DFT results

Within DFT (r2SCAN), Mo on an interfacial Si site (coincidence interface, Si-terminated CoSi2(111) / N-terminated WC-type TaN(0001)) (most stable site, one solute atom per 0.86 nm², matched at 7:12 surface cells, rotated by 10.9°, TaN strained by -2.2% and -2.2%) (remark: an idealized interface, with no sites tried inside the TaN; a lower structure may exist; the clean interface may be only metastable) is found to have a shortest Mo-N distance from the solute of 1.88 Å, a shortest Mo-Co distance from the solute of 2.40 Å, a q_Bader of the Mo solute of 1.48 e and a volume of the Voronoi polyhedron around the Mo solute of 10.7 Å³.